At the r²SCAN level, Zn2GeSiN4 [P21] shows a volume of 10.8 Å³ per atom. At the r2SCAN+U level, ilmenite-type manganese metastannate shows a formation energy of -1.98 eV per atom. According to r²SCAN, a (101)-oriented surface of GaCd₂CuTe₄ [No. 82] has a surface energy of 0.43 J/m². At the r²SCAN level, the (11-3) surface of Ag3NiF6 [P21/c] shows a work function of 6.47 eV. According to r²SCAN, Mg5SeS4 [I4/mmm] has a net magnetic moment of 0.00 μB per atom. At the G₀W₀@r2SCAN (with r2SCAN's spin-orbit coupling added) level, orthorhombic BiSbSe3 [Pnma] shows a calculated excess of the least direct gap over the band gap by G0W0 with spin-orbit coupling of 0.06 eV. At the PBEsol+DMFT at 600 K with a fixed double counting, paramagnetic level, AlNi₂Gd₂ [No. 71] shows a paramagnet's gap by DMFT of 0.0 eV, a mass enhancement by DMFT of 1.13, an electronic heat capacity coefficient γ by DMFT, per formula unit of 8.7 mJ/(mol K²), a largest instantaneous local moment along one axis by DMFT of 1.01 μB and a paramagnet's largest lasting local moment along one axis by DMFT of 0.03 μB. At the r2SCAN+rVV10 level, a (10-2)-oriented surface of As₁₆S₁₇ [No. 3] shows a surface energy of 0.16 J/m².